Computed values

| compound | symmetry | case | method | remark | result |
|---|---|---|---|---|---|
| a 3-atom Cu cluster on Rh(111) | - | unreacted with the surface | RPBE | the same calculation in r2SCAN+rVV10 missed its lab check | energy of the heaped or upright form less the flat-lying form 1.08 eV |
| a-InGaO (In:Ga = 1:1) | - | O atom (neighbours Ga at 1.93 Å (which has 4 O), Ga at 1.98 Å (5 O), In at 2.26 Å (5 O), In at 2.39 Å (4 O); 4.22 Å from the defect) at an O vacancy holding one H (charge 0; as H on metal; the missing O was bonded to 2 In and 1 Ga; nearest metals Ga at 1.8 Å, In at 2.3 Å, In at 2.6 Å, In at 3.7 Å and In at 3.7 Å) | DFT-r2SCAN | not checked against measurements; a learned potential made the glass; it may ionize in a larger cell; this form is never the stable one in HSE06 | ¹⁷O isotropic hfcc -103 MHz; principal ¹⁷O hyperfine coupling constant of smallest magnitude -93.0 MHz; ¹⁷O hyperfine principal value (intermediate in magnitude) -93.0 MHz; ¹⁷O hyperfine principal value (largest in magnitude) -121 MHz |
| 4H-SiC | P63mc | Ga on Si's site next to interstitial O, 4H polytype, charge +1, Cs symmetry, local vibrational mode: the 2nd highest of 3, mostly of atoms other than the defect's O | PBEsol at r2SCAN's lattice | may lie within the host's longitudinal optical band | harmonic frequency ω 966 cm-1 |
| CCHCH2CC* on Ir(111) | - | - | rev-vdW-DF2 | - | q_Bader(ads) -0.71 e; change in work function due to adsorption of one adsorbate per 1.03 nm² -0.81 eV; highest-frequency harmonic mode of the adsorbate 3035 cm-1 |